Task: estimate the r2SCAN+rVV10 result for CsBe2SbCl8 (No. 148).
Answer: computed E_gap 3.63 eV

Task: estimate the r2SCAN+rVV10 shifted to the HSE06 gap result for C15H15N3O5Zn (P-1).
Answer: long-wavelength refractive index 1.76, optical dielectric constant 3.08, refractive index at 589 nm 1.80, double refraction at long wavelengths 0.330, optical anisotropy Δn (589 nm) 0.384 and constringence 22